r²SCAN+rVV10 run on SrPtZn2Si (No. 107) (remark: doubtful: it includes the strain energy of another functional's geometry) finished: formation energy = -0.60 eV per atom
rMS-RPBEl run on LiScPtSn (No. 216) finished: formation energy = -0.97 eV per atom